Simulation summary

| Crystal | Symmetry | System | expt. | Theory | Remark | Result |
|---|---|---|---|---|---|---|
| CsBa2La11Cu20Au4 | R-3m | - | - | PBEsol | - | specific surface energy of the easiest face in its most favourable termination 0.12 J/m²; work function of the most stable termination of the lowest-energy surface 1.93 eV |
| Na3CaOF3 | Pm-3m | - | - | r²SCAN | - | formation enthalpy -2.8 eV per atom |
| Na2InGaGe4N8 | P1 | - | - | r2SCAN+rVV10 | - | average volume per atom 12 Å³/atom |
| CdAl | P4/nmm, No. 129 | - | - | r2SCAN+rVV10 | - | theoretical E_gap 0.0 eV |
| SrNi5Co2O14 | P-1, No. 2 | - | - | r2SCAN+U | - | bulk modulus B 76 GPa |
| Cd2Al6Te11 | P21 | - | - | r2SCAN+rVV10 | - | bulk modulus B 30 GPa |
| Mg2InGaI6 | P21/m, No. 11 | antimony atom occupying an iodine lattice site (Sb_I) | - | the study of a defect (r2SCAN+rVV10, against HSE06's band edges) | - | ΔHf of the defect at EF = E_VBM + Eg/2 in its most favorable growth limit 1.98 eV |
| PbHg6In8Te20 | I-4, No. 82 | - | - | r2SCAN+rVV10 | - | bulk modulus B 29 GPa |
| V2Ga5 | P4/mbm | (201) surface | - | r²SCAN | - | E_vac − EF 4.3 eV |
| Nb14S5 | Pnma, No. 62 | - | - | r²SCAN | - | net spin moment 0.0 μ_B/atom |
| Sc4Zr5C8 | P-1, No. 2 | - | - | r²SCAN | - | average volume per atom 14 Å³/atom |
| NaCa2CoN3 | Cmcm, No. 63 | - | - | r²SCAN | - | largest atomic magnetic moment 1.66 μ_B; μ_0M_s 0.00 T; FM stabilisation energy against the most favourable competing order -23 meV per magnetic atom |
| Ni3Sb | Cmcm | - | Ni3Sb (δ, Pmmn): formation enthalpy -75.3 kJ/mol | r²SCAN | - | formation enthalpy -0.1 eV per atom |
| Cu2SiSe3(0001) surface | P31, No. 144 | - | - | r²SCAN | may be polar | surface energy per unit area 0.5 J/m² |
| CaIrSn2 | Cmcm | - | - | rev-vdW-DF2 | - | formation enthalpy -0.6 eV per atom |
| Rh2Ti2V2N3 | P-3m1 | - | - | r²SCAN | the magnetic order is undecided | largest atomic magnetic moment 0.55 μ_B; μ_0M_s 0.00 T; abs(P(EF)) 0.00 %; FM stabilisation energy against the most favourable competing order -4 meV per magnetic atom |
| cubic TiAl3 | - | - | - | PBEsol | - | net spin moment 0.0 μ_B/atom |
| TaNi2Se3 | P21/m, No. 11 | - | - | r2SCAN+rVV10 | - | average volume per atom 19 Å³/atom |
| Ti2SnO6 | I41/amd, No. 141 | - | - | HSE06 | - | theoretical minimum direct energy gap 3.97 eV |
| PbHf15O32 | P1, No. 1 | - | - | r²SCAN | - | shear elastic modulus 97 GPa; Young's modulus of elasticity 250 GPa |
| Sc7W3O20 | P2, No. 3 | no spin | - | r2SCAN+U | - | crystal density 5.63 g/cc |
| LiCdZn7GaSe2S8 | P21, No. 4 | - | - | r²SCAN | - | formation enthalpy -1.0 eV per atom |
| MnReSbO7 | P-3, No. 147 | - | - | r2SCAN+U+rVV10 | - | crystal density 5.63 g/cc; energy relative to competing phases 26 meV atom⁻¹ |
| Nb7Pd4Pt12Au4(0 0 1) surface | Cm, No. 8 | slab: large | - | learned potential, on a structure that it relaxed and DFT didn't | - | MLIP adsorption energy of H (MLIP-relaxed structure, no DFT relaxation) -0.34 eV; MLIP adsorption energy of OH at the MLIP-relaxed geometry, without DFT relaxation 0.85 eV; MLIP adsorption energy of H relative to that of OH (MLIP-relaxed structure, no DFT relaxation) -1.20 eV |
| GdCu8Cd3InGe3Te4Se12 | Pm | - | - | r2SCAN+rVV10 | the magnetic order is undecided | net spin moment 0.2 μ_B/atom |
| CsAgTe | Cmcm, No. 63 | - | - | r2SCAN+rVV10 | - | crystal density 4.97 g/cc; energy relative to competing phases 78 meV atom⁻¹; E_coh per atom 2.83 eV per atom |
| MgTiSnO2(AsO4)2 | P-1 | - | - | r2SCAN+rVV10 | - | formation enthalpy -2.1 eV per atom |
| Ta4C3Sb2 | P-3m1 | - | - | r2SCAN+rVV10 | - | net spin moment 0.0 μ_B/atom |
| Ba2Cd2As2S | R-3m | - | - | QSGW with the vertex | - | bandgap Eg (QSGW + vertex) 1.57 eV; minimum vertical gap Eg,dir at the vertex-corrected QSGW level 1.62 eV |
| Cs2PbW3O12 | P-3c1 | - | - | r²SCAN | - | net spin moment 0.0 μ_B/atom |
| Cu8HgCd15In7BS32 | P1 | - | - | r2SCANh | - | crystal density 4.85 g/cc; energy relative to competing phases 25 meV atom⁻¹ |
| Ca15ThSn16O48 | R3 | - | - | B3LYP | - | average volume per atom 14 Å³/atom |